Calculated properties

InBAl2N4 (space group Cm) / PBEsol / average nearest-neighbor distance at the 4-coordinate B site 1.694 Å
In3B3P4As2 (space group Cm) / PBE / average nearest-neighbor distance at the 4-coordinate B site 2.182 Å